DFT results

At the r2SCAN+rVV10 level, trigonal Gd$_2$NBr$_2$ (space group P$\bar{3}$m1) shows an interlayer sliding barrier of 1.10 meV/Å^2. At the PBEsol level, the (102) surface of La3IrGe2 (space group Pnma) shows a surface energy per unit area of 1.0 J m-2. According to r2SCAN+rVV10, PbLa2Br2 (space group P-3m1) has a ρ of 6.09 g/cm3, a decomposition energy ΔE$_d$ (compound minus competing phases) of 11 meV/atom and an E$_{coh}$ of 4.52 eV/atom. According to rev-vdW-DF2, orthorhombic Pd$_3$Te$_2$ (space group Cmcm) has a net magnetic moment μ of 0.0 μB/atom. According to vdW-DF3-opt2, In2SnTe (space group I-42d) has a ρ of 5.36 g/cm3, a decomposition energy ΔE$_d$ (compound minus competing phases) of 67 meV/atom and a density of states at the Fermi energy of 0.01 per eV per atom. At the r2SCAN level, orthorhombic Y$_5$Si$_2$As$_2$ (space group Cmce) shows a shear modulus of elasticity of 42 GPa and a Young modulus of 107 GPa. At the LDA level, orthorhombic YTa$_3$N$_6$ (space group Pnma) shows a shear modulus of elasticity of 119 GPa and a Young modulus of 304 GPa. At the r2SCAN level, the hexagonal Tc$_3$Co(0001) surface (space group P6$_3$/mmc) shows a work function Φ of 5.0 eV. At the r2SCAN+rVV10 level, tetragonal Ti$_8$CO$_4$ (space group P$\bar{4}$m2) shows a volume of 11 A^3/atom. According to r2SCAN, the orthorhombic ZrAu$_4$(0 1 1) surface (space group Pnma) has a surface energy per unit area of 1.2 J m-2. At the r2SCAN+rVV10 level, hexagonal RbMo3Te3 (space group P63/m) shows a net magnetic moment μ of 0.0 μB/atom. At the r2SCAN level, the (210) surface of Pb16CrZr15O48 (space group P1) shows a surface energy per unit area of 1.2 J m-2. According to r2SCAN, cubic LuScRu$_2$ (space group Fm$\bar{3}$m) has a bulk elastic modulus of 144 GPa. According to r2SCAN, against HSE06's band edges, Fe$_{\mathrm{C}}$ in monoclinic B$_4$C (space group Cm) has a donor depth below E$_c$ of 1.83 eV, an acceptor ionization energy of 1.97 eV and a deepest defect level measured from the nearest band edge of 1.83 eV. At the r2SCAN level, tetragonal SrMg$_4$Pd$_2$ (space group P4$_2$/mnm) shows a formation energy from the elements of -0.5 eV/atom. At the HSE06 level, tetragonal CuBe$_2$GaTe$_4$ (space group I$\bar{4}$) shows a computed E$_g$^dir of 1.84 eV and a computed band-gap energy (incl. SOC) of 1.35 eV. At the PBEsol level, rhombohedral Zr$_2$Ru$_5$Si$_3$ (space group R$\bar{3}$m) shows a net magnetic moment μ of 0.0 μB/atom. According to r2SCAN, monoclinic Cd$_{24}$Zn$_7$NiO$_{32}$ (space group Cm) (remark: the magnetic order is undecided) has a net magnetic moment μ of 0.0 μB/atom. At the r2SCAN level, CaCdO2 (space group P4/mmm) shows a volume of 13 A^3/atom. At the r2SCAN level, the cubic MgCu$_4$In(3 3 1) surface (space group F$\bar{4}$3m) shows a surface energy per unit area of 1.4 J m-2. At the r2SCAN level, a (0 1 0) slab of monoclinic erbium niobate shows a surface energy per unit area of 0.8 J m-2. According to r2SCAN, orthorhombic CaGd$_2$BeO$_5$ (space group Pna2$_1$) (remark: the magnetic order is undecided) has a maximum on-site magnetic moment of 6.89 Bohr magnetons, a μ_0M_s of 0.00 T and an E(lowest non-FM order) − E(FM) of -2 meV per magnetic atom. According to r2SCAN, the tetragonal Ag$_2$MgGeS$_4$(1 1 0) surface (space group I$\bar{4}$) has a r2SCAN E$_{ads}$(H$_2$, molecular) of -0.23 eV. According to r2SCAN, cubic AgPt$_5$S$_8$ (space group F$\bar{4}$3m) has a volume of 19 A^3/atom. According to RPBE, the monoclinic Sc$_5$TiN$_6$(1 3 1) surface (space group C2/m) has a non-dissociative NH$_3$ adsorption energy with the RPBE functional of -0.37 eV. According to r2SCAN, the (201) surface of BaAg3Si (space group P4/nmm) (remark: on (201), next to Ag, Ba and Si) has a r2SCAN N$_2$* dissociation barrier of 2.10 eV, a dissociative chemisorption energy of N$_2$ with fragments on neighbouring sites at the r²SCAN level of -0.29 eV and a TS energy for N$_2$ bond scission calculated with the r2SCAN meta-GGA of 1.920 eV. At the the study of a defect (r2SCAN, against HSE06's band edges, with one trapped carrier's self-interaction removed) level, Al$_{\mathrm{Ga}}$ in triclinic ordered In$_{0.5}$Ga$_{1.5}$O$_3$ (space group P$\bar{1}$) shows a defect formation energy for a midgap Fermi level, minimized over the allowed atomic chemical potentials of 0.04 eV. According to r2SCAN+rVV10, orthorhombic Rb$_2$AgVS$_4$ (space group Fddd) has a ρ of 3.46 g/cm3, a decomposition energy ΔE$_d$ (compound minus competing phases) of -29 meV/atom and an E$_{coh}$ of 3.87 eV/atom. At the r2SCAN+rVV10 level, the rhombohedral In$_2$S$_3$(0001) surface (space group R$\bar{3}$m) shows an ionization energy of 7.1 eV. According to RPBE, the hexagonal CaAl$_2$P$_2$(10$\bar{1}$0) surface (space group P6$_3$/mmc) has a non-dissociative N$_2$ adsorption energy with the RPBE functional of -0.09 eV. According to HSE06, monoclinic HgCN$_2$ (space group P2$_1$/c) has a computed energy gap of 3.2 eV. According to RPA, on RPBE's structures, the trigonal Mg$_2$Rh$_3$In(11$\bar{2}$0) surface (space group P$\bar{3}$m1) (sites: 2) has a CO adsorption energy E$_{ads}$ calculated within the random-phase approximation (RPA) of -1.78 eV.